DFT results

Compound  Symmetry  System  Theory  Remark  Activation barrier for 3D migration neglecting zero-point vibrational energy [eV]  Energy barrier to diffusion in 3D with zero-point vibrational energy from r2SCAN [eV]
Hf  P63/mmc  F migration by the interstitial mechanism  r2SCAN+rVV10 on rescaled r2SCAN geometries  not checked against measurements  1.53  1.53
TaSi2  P6222, #180  O interstitial migration  RPBE on rescaled r2SCAN geometries  not checked against measurements; reaching this path from the most stable site may cost more  0.53  0.52